Simulation summary

formula  space group  theory  result
orthorhombic GaCsSiO4  Pna21, orthorhombic  r2SCAN  average volume per atom 16.9 Å³/atom
orthorhombic RbAuTe (rubidium gold telluride)  Pmma, orthorhombic  G₀W₀@r2SCAN (with r2SCAN's spin-orbit coupling added)  smallest direct bandgap in single-shot GW (G₀W₀) with spin–orbit effects 1.98 eV; smallest vertical gap minus band gap by single-shot GW including spin-orbit effects 0.15 eV
β-HfNCl  -  r2SCAN+D4, averaged at 300 K  ⟨mh*⟩ 1.30 m_0
Ca3BiBr3  Pm-3m  r2SCAN+rVV10  enthalpy of formation -1.86 eV/atom